At the AM05 level, a neutral H interstitial in PdBiSe (P213) (24-atom cell, from the pure elements) (remark: doubtful: it includes the strain energy of another functional's geometry) shows a formation enthalpy of 0.56 eV.
At the PBEsol level, neutral Va$_{\mathrm{Al}}$ (site 2 of 2) in Al$_{3}$N$_{2}$Y$_{9}$ (P-3m1) (28-atom host supercell) shows an average DOS within approximately ±0.4 eV of the Fermi level of 0.804 states/eV per atom.
At the r²SCAN level, Sc$_{3}$SiTe$_{2}$ (C2/m) shows an average volume per atom of 23.9 Å^3/atom.
According to r2SCAN0, AuK$_{2}$Na$_{3}$O$_{4}$ (C2/m) has a calculated largest energy gap near the Fermi level of 4.284 eV and a calculated occupied-unoccupied gap of 4.284 eV.
At the HSE06 level, S$_{\mathrm{O}}$ (4-fold site) in Al$_{2}$F$_{2}$K$_{2}$O$_{3}$ (C2/m) (1 out of 12) shows an average bond length at the dopant site (2 nearest neighbors) of 2.228 angstrom and a relative change in mean atomic volume of 6.571 %.
According to LDA, Re$_{\mathrm{Li}}$ in antifluorite lithia (1 out of 32) has a total spin moment per cell of 4.001 μ_B and a maximum site-projected spin moment of 2.784 μ_B.
According to HSE03, neutral Va$_{\mathrm{S}}$ in SSc$_{2}$Se (P6$_{3}$/mmc) (32-atom host supercell) (remark: doubtful: the average over energy may be far from the value at the Fermi level itself, and can even change the other way) has an average DOS within approximately ±0.4 eV of the Fermi level of 0.402 states/eV per atom.
At the vdW-DF2 level, AuBaSbTe$_{3}$ (P2$_{1}$/m) shows a calculated energy band gap of 0.23 eV.
At the HSE06 level, the (100) surface plane of Nb$_{4}$Si$_{3}$Ta (I4/mcm) (10.0 Å slab) shows a calculated energy band gap of 0.00 eV.
At the vdW-DF level, Ge substituting for Sb (site 2 of 3) in Ga6P2AsSb3 (P3m1) (1 in 9) (remark: doubtful: it includes the strain energy of another functional's geometry) shows an energy of substitution of 0.40 eV.
At the HSE06 level, a slab cut parallel to the (11-20) plane of CaIrLa$_{2}$ (thickness: approx. 8 Å, indexing: ordered cell, substitution: Ba for outermost Ca) shows an average DOS within approximately ±0.2 eV of the Fermi level of 1.014 states/eV per atom.
According to HISS, an ultrathin sheet of 4H-silver(I) iodide (3L) has a calculated energy band gap of 3.19 eV. In experiments on bulk AgI (phase not stated), the band gap is 2.82 eV.
According to PBEsol, neutral Cr$_{\mathrm{Rh}}$ in Cr$_{2}$NRh (P-6m2) (36-atom supercell, referenced to the pure elements) has a formation enthalpy of 0.34 eV.
At the PBEsol level, neutral P$_{\mathrm{Pd}}$ in LaP$_{2}$Pd$_{4}$ (P4$_{2}$/mnm) (28-atom host supercell) shows an average DOS within approximately ±0.4 eV of the Fermi level of 0.553 states/eV per atom.
At the HSE06 level, the (100) surface plane of InMgPt$_{2}$ (I4/mmm) (4.2 Å slab) shows a vacuum work function of 3.98 eV.
At the r²SCAN level, O$_{\mathrm{N}}$ (site 2 of 3) in N$_{5}$Ti$_{2}$W$_{3}$ (P-6m2) (1 out of 20) shows a cell length a of 2.863 angstrom, a lattice parameter c of 14.04 angstrom, an average bond length at the dopant site (6 nearest neighbors) of 2.190 angstrom and a relative change in mean atomic volume of 0.084 %.
According to MS0, the (010) surface plane of IO$_{2}$PbSb (P2$_{1}$/m) (10.6 Å slab) (remark: doubtful: it includes the strain energy of another functional's geometry) has a γ$_{surf}$ of 0.27 J/m².
At the rev-vdW-DF2 level, GeHf$_{2}$SiTi (Cm) (remark: doubtful: it includes the strain energy of another functional's geometry) shows a formation energy of -0.62 eV/atom.
According to HSE06, BrN$_{3}$Pb (Pnma) has a calculated largest energy gap near the Fermi level of 3.505 eV and a calculated occupied-unoccupied gap of 3.505 eV.
According to B1WC, Sn$_{\mathrm{Sc}}$ in cubic scandium trifluoride (1 out of 8) has a calculated largest energy gap near the Fermi level of 4.298 eV, a calculated occupied-unoccupied gap of 0.929 eV, a total spin moment per cell of 0.999 μ_B and a maximum site-projected spin moment of 0.483 μ_B.
According to PBEsol+U, neutral Li$_{\mathrm{i}}$ in F$_{6}$HgNi (R-3) (32-atom host supercell) has a total spin moment per cell of 1 μ_B and a maximum site-projected spin moment of 0.492 μ_B.
According to r2SCAN+D3(BJ)-ATM, Ca2Zn3GaGe4 (P-4m2) has an average DOS within approximately ±0.4 eV of the Fermi level of 0.192 states/eV per atom.
According to r²SCAN, the (10-10) surface of UOs2 (P63/mmc) (4.7 Å film) has a γ$_{surf}$ of 2.56 J/m².
According to optPBE-vdW, the (101) surface plane of Al$_{5}$Rh$_{4}$Ru (P4/mmm) (11.7 Å slab) (remark: doubtful: it includes the strain energy of another functional's geometry) has a γ$_{surf}$ of 2.71 J/m².
At the PBEsol+SOC level, a slab cut parallel to the (0001) plane of CoPd (roughly 8 Å in thickness, a {111} face of the cubic parent, outermost palladium substituted with ruthenium) shows a net magnetic moment μ of 0.94 μB per atom.
According to HSE03, the (100) surface of V8Cr (I4/mmm) (8.8 Å film) has an average DOS within approximately ±0.2 eV of the Fermi level of 0.834 states/eV per atom.
According to rev-vdW-DF2, β-vanadium(V) oxide has a harmonic average of the effective mass of holes over crystal directions of 2.550 m₀.
According to r²SCAN, a neutral N vacancy in Sc9Al3N2 (P-3m1) (28-atom cell) has an average DOS within approximately ±0.4 eV of the Fermi level of 0.853 states/eV per atom.
At the HSE06 level, Bi substituting for Ta (next to 2 Mo, 2 Ta and 4 W) in Ta3W3Mo2 (Amm2) (1 in 12) shows an average DOS within approximately ±0.4 eV of the Fermi level of 0.470 states/eV per atom.
According to r²SCAN, Ba12Al2Zn (I4/m) has an average DOS within approximately ±0.4 eV of the Fermi level of 1.033 states/eV per atom and a ΔH$_{mix}$ relative to Ba$_{4}$Al (I4/m) and Ba$_{4}$Zn (I4/m) of -3.217 meV per atom.
At the PBEsol level, Br$_{\mathrm{O}}$ (next to 2 Li and 1 Ta) in lithium tantalate (LiTaO$_{3}$) (Cmcm) (1 out of 18) shows an energy of substitution of 3.86 eV.
At the HSE06 level, a slab cut parallel to the (100) plane of BaPt$_{4}$Si$_{4}$ (thickness: approx. 13 Å, indexing: ordered cell, substitution: Ir for outermost Pt) (remark: doubtful) shows a vacuum work function of 4.07 eV.